Calculated properties

1. Zr3Sn (#194): r2SCAN meta-GGA density of electronic states g(E) within roughly 0.2 eV on either side of the Fermi level 0.791 states/eV per atom
2. In2Ga3Sb5 (#160): OFR2 density of electronic states g(E) within roughly 0.2 eV on either side of the Fermi level 0.033 states/eV per atom
3. Pd2InGa (#225), on the lattice of Pd2InAl: DFT-LDA density of electronic states g(E) within roughly 0.2 eV on either side of the Fermi level 0.365 states/eV per atom, average Fermi velocity 8.996 10⁵ m/s
4. Zr2TiCu (P4/mmm), +1% biaxial strain in the (100) plane: HSE06 hybrid DFT density of electronic states g(E) within roughly 0.2 eV on either side of the Fermi level 0.544 states/eV per atom, average Fermi velocity 3.368 10⁵ m/s, strain-induced change in total energy 1.985 meV atom⁻¹, direction-averaged in-plane stress σ_ip (positive for tension) 1.750 GPa
5. YScPtPd (#216): BLYP density of electronic states g(E) within roughly 0.2 eV on either side of the Fermi level 0.665 states/eV per atom, average Fermi velocity 5.608 10⁵ m/s
6. Ru2AgCu3 (Amm2): r²SCAN+rVV10 density of electronic states g(E) within roughly 0.2 eV on either side of the Fermi level 1.121 states/eV per atom
7. BaZn3Al4 (#123), on the lattice of CaZn3Al4: r²SCAN+SOC density of electronic states g(E) within roughly 0.2 eV on either side of the Fermi level 0.274 states/eV per atom
8. Rh3Al2In (#123): HSE06 hybrid DFT density of electronic states g(E) within roughly 0.2 eV on either side of the Fermi level 0.235 states/eV per atom
9. TiBiSe2 (#187): r2SCAN meta-GGA (remark: doubtful) density of electronic states g(E) within roughly 0.2 eV on either side of the Fermi level 0.318 states/eV per atom
10. Ta2Zr2Ru (#139): BLYP density of electronic states g(E) within roughly 0.2 eV on either side of the Fermi level 1.159 states/eV per atom
11. Ti2ZnN (P63/mmc), +1% biaxial strain in the (0001) plane: WC density of electronic states g(E) within roughly 0.2 eV on either side of the Fermi level 0.509 states/eV per atom
12. Ta2WMoAs4 (Amm2), on the lattice of Ta2WMoP4: rev-vdW-DF2 density of electronic states g(E) within roughly 0.2 eV on either side of the Fermi level 0.372 states/eV per atom
13. Ru5Ni (#187), +3.6% uniaxial strain along [1-100], other dimensions held: DFT (PBEsol) density of electronic states g(E) within roughly 0.2 eV on either side of the Fermi level 0.997 states/eV per atom, strain-induced change in total energy 27.13 meV atom⁻¹, uniaxial stress (+ tensile, − compressive) 17.85 GPa
14. MoIr5 (#65): r2SCAN meta-GGA density of electronic states g(E) within roughly 0.2 eV on either side of the Fermi level 0.678 states/eV per atom
15. Nb2WTaC4 (#8): r²SCAN+SOC density of electronic states g(E) within roughly 0.2 eV on either side of the Fermi level 0.610 states/eV per atom
16. ScAg4Al (#216), on the lattice of ScCu4Al: DFT-LDA density of electronic states g(E) within roughly 0.2 eV on either side of the Fermi level 0.262 states/eV per atom